DD-PBE0 on HSE06 geometries gives the (Ga_Zr + Si_Zr) complex in monoclinic ZrO2 (charge 0, spin 1/2, about C1 symmetry, nucleus: O with 4 Zr at 2.15 to 2.36 Å, 2.51 Å from the atom with the most spin) (remark: a lower, rearranged state exists) an isotropic ¹⁷O hyperfine coupling a of -12.6 MHz, an axial ¹⁷O hyperfine coupling b (A∥ = a + 2b) of -6.55 MHz, a quadrupole coupling eQVzz/h of ¹⁷O of -0.84 MHz and a net spin on the atom (in its Voronoi cell) of 0.037 electrons.
PBEsol on HSE06 geometries gives the (S_C + C_i) complex in cubic diamond (C) (charge +1, spin 1/2, about C1 symmetry, nucleus: S with 5 C at 1.65 to 1.78 Å, part of the defect, 2.79 Å from the atom with the most spin) a quadrupole coupling eQVzz/h of ³³S of 6.27 MHz and a net spin on the atom (in its Voronoi cell) of 0.017 electrons.
r2SCAN gives Mn_Al substitutional defect at the coincidence-site interface of Al3Sc(111) and N-terminated WC-structured TaN(0001) (one solute atom per 0.87 nm², matched at 1:4 surface cells, rotated by 0°, TaN strained by -1.6% and -1.6%) (remark: this method missed its lab check; an idealized interface, with no sites tried inside the TaN; the conductor would break within itself first; the fracture surfaces are metastable) a Rice-Wang change in the work of separation per solute atom (negative if embrittling) (solute on the TaN fracture surface) of -0.69 eV and a change in the work of separation per area (solute on the TaN fracture surface) of -0.13 J/m².
r2SCAN+rVV10 gives BN (P63/mmc) (layered hexagonal structure, in tension along [10-10], other stresses relaxed) a transverse strain (along [-12-10], at 1% tensile strain) of -0.2 %, a transverse strain (along [-12-10], at 2.5% tensile strain) of -0.5 %, a transverse strain (along [-12-10], at 5% tensile strain) of -0.9 %, a transverse strain (along [-12-10], at 7.5% tensile strain) of -1.2 %, a transverse strain (along [-12-10], at 10% tensile strain) of -1.4 % and a transverse strain (along [-12-10], at 12.5% tensile strain) of -1.6 %.
optB88-vdW//rev-vdW-DF2 gives Ni(CH2CHCH2)2 on a NiSi(010) surface terminated by both Ni and Si atoms (indexed with b < a < c) (remark: the same calculation in rev-vdW-DF2 missed its lab check on binding energies; some starts fell apart, so it may be short-lived) a harmonic free energy of adsorption at 10 Pa (200 °C) of -1.89 eV, a harmonic free energy of adsorption at 10 Pa (300 °C) of -1.58 eV and a harmonic free energy of adsorption at 10 Pa (400 °C) of -1.28 eV.
PBEsol predicts that Co (P63/mmc) (in hydrostatic tension) (remark: past the first instability in PBEsol) has a hydrostatic tensile stress (at 20% mean linear strain) of 35.8 GPa.
HSE06 gives Ta on Al's site in α-Al2O3 (R-3c) (charge 0, spin 1, about C3 symmetry, nucleus: O with 3 Al at 1.84 to 2.01 Å and 1 Ta at 2.11 Å, 2.11 Å from the atom with the most spin, mean of 3 alike) an isotropic ¹⁷O hyperfine coupling a of -0.75 MHz, an axial ¹⁷O hyperfine coupling b (A∥ = a + 2b) of -1.47 MHz, a quadrupole coupling eQVzz/h of ¹⁷O of 2.63 MHz, a field-gradient asymmetry η of 0.46, a net spin on the atom (in its Voronoi cell) of 0.054 electrons and a net p spin on the atom (in its PAW sphere) of 0.007 electrons.
optB88-vdW on rev-vdW-DF2 geometries predicts that an ordered monolayer of the amine C10H6F17N (R-NH2 → RNH2*, R = 1H,1H,2H,2H-perfluorodecyl) on bare Ni(111) (2.4 molecules per nm², 1 per cell) (remark: not checked against measurements; noisy by about 0.05 eV) has a work function of the uncoated surface of 5.39 eV.
RPBE + harmonic transition-state theory on rescaled r2SCAN geometries and vibrations gives migration of the Cl interstitial in RuO2 (P42/mnm) (at rest Cl takes a site of O and pushes that atom out, in the slowest direction, within the (001) plane) (remark: not checked against measurements; run without spin, though r2SCAN would give the crystal moments; one saddle of the network is mostly a move of host atoms, with an assumed prefactor; an unconverged hop may be higher; most of the impurity would be trapped at vacancies, so a measured diffusivity would be lower; reaching this path from the most stable site may cost more) a log10 of the diffusivity in m²/s (100 °C) of -21.9, a log10 of the diffusivity in m²/s (400 °C) of -15.6, a log10 of the diffusivity in m²/s (800 °C) of -12.6, an activation energy of diffusion (Arrhenius slope at 400 °C) of 1.05 eV and a log10 of the diffusion prefactor D0 in m²/s (400 °C) of -7.7.
r2SCAN gives near-interface V_O, monoclinic HfO2(001) on amorphous SiO2 (1.5 Å into the monoclinic HfO2 from interface 1, at a site bonded to 3 Hf) (remark: one site in one model; a lower state of another sort isn't counted; the same calculation in HSE06 missed its lab check) a transition level above valence band of monoclinic HfO2 (+2/+1) of 2.59 eV.
RPBE on r2SCAN+rVV10 geometries gives a shorted capacitor of tetragonal (P4mm) KNbO3 (001) between Au(001) electrodes (16 cation planes thick, ending in NbO2 below and KO above, fcc Au strained to fit the film, abrupt single-domain model, polarized toward the top interface, reached by spontaneous reversal from the opposite polarity) (remark: not checked against measurements; sensitive to the k-mesh; a band edge is near the Fermi level in r2SCAN+rVV10, so carriers may spill into the film) an out-of-plane electric field in the film (negative if it opposes the polarization) of 3.9 MV/cm.
r2SCAN+rVV10 gives monoclinic (P21/c) HfO2 with Y on 12.5% of the cation sites, Ti on 6.25% of the cation sites and compensating vacancies on 3.12% of the O sites (stress-free, one quasi-random Hf26Y4Ti2O62 cell) (remark: not checked against measurements; the polar phase is strongly distorted) an energy relative to the polar Pca21 phase of -21.9 meV per formula unit.